DFT results

Task: estimate the DFT (r2SCAN) result for ScTiCu<sub>4</sub>ZnGa in P4/mmm, #123.
Answer: colour CIELAB (L*) 69, colour CIELAB (a*) 4, colour CIELAB (b*) 2 and colour CIELAB (C*) 5

Q: What does DFT (r2SCAN) give for LaAl<sub>7</sub> in Fm-3m, #225?
A: The interband ε2 (3 eV) is 14 and the interband ε2 (5 eV) is 4.0.

Q: What does DFT (r2SCAN) give for LaAg4Sn in F-43m?
A: The reflectance (450 nm) is 64 %, the reflectance (550 nm) is 69 %, the reflectance (633 nm) is 68 % and the reflectance (650 nm) is 69 %.

Task: estimate the DFT (r2SCAN) result for tetragonal Au<sub>2</sub>CuMg in P4/mmm.
Answer: interband ε2 (3 eV) 6.0 and interband ε2 (5 eV) 3.4

Q: What does r²SCAN+rVV10 give for GeTeSe in P1, #1?
A: The bulk modulus is 21 GPa.

Q: What does DFT (r2SCAN) give for Y<sub>2</sub>RhCu in Fm-3m, #225?
A: The unscreened plasma energy of free electrons is 5.52 eV, the lowest plasmon is 11.71 eV, the plasmonic quality −ε1/ε2 at 633 nm is 0.24, the sunlight absorbed by an opaque piece is 40 %, the daylight through a 10 nm film is 43 % and the mean interband ε2 from 800 to 2500 nm is 20.

Q: What does DFT (r2SCAN) give for Ti<sub>6</sub>NbPt<sub>5</sub> in P2/m, #10?
A: The volume is 15.8 Å³/atom.

Q: What does DFT (r2SCAN) give for PbMgCdO<sub>4</sub> in Imma, #74?
A: The volume is 13.4 Å³/atom.

Task: estimate the DFT (r2SCAN) result for Mg<sub>3</sub>Ag<sub>3</sub>Sn in P6<sub>3</sub>/m, #176.
Answer: states at the Fermi level 0.29 per eV per atom

Task: estimate the DFT (r2SCAN) result for YScOSe<sub>2</sub> in P4/nmm, #129.
Answer: bulk over shear modulus 2.24, longitudinal sound speed 5.04 km/s, transverse sound speed 2.67 km/s, mean sound speed 2.98 km/s, Debye temperature 323 K and minimum lattice thermal conductivity 0.77 W/(m K)

Q: What does DFT (r2SCAN) give for Pr<sub>2</sub>SnS<sub>5</sub> in Pbam, #55?
A: The distance to the next valence band is 0.11 eV.

Q: What does DFT (r2SCAN) give for TiNiIr in P6<sub>3</sub>/mmc, #194?
A: The colour CIELAB (L*) is 79, the colour CIELAB (a*) is -2, the colour CIELAB (b*) is -4 and the colour CIELAB (C*) is 5.

Task: estimate the DFT (r2SCAN) result for V<sub>3</sub>W<sub>3</sub>Ge<sub>2</sub> in R32, #155.
Answer: volume 14.2 Å³/atom

Task: estimate the r²SCAN+rVV10 shifted to the HSE06 gap result for Cs<sub>2</sub>Rb<sub>2</sub>KCuSb<sub>2</sub> in R-3m, #166.
Answer: refractive index at long wavelengths 2.54, electronic permittivity 6.43, refractive index at 589 nm 3.52, birefringence at long wavelengths 0.289, birefringence at 589 nm 0.943 and onset of direct absorption at 1 per μm 2.09 eV

Q: What does DFT (r2SCAN) give for ScZr<sub>2</sub>TiO in P4/mmm, #123?
A: The energy of formation is -1.20 eV/atom.

Q: What does DFT (r2SCAN) give for VZnGa<sub>2</sub> in I-4m2, #119?
A: The bulk modulus is 121 GPa.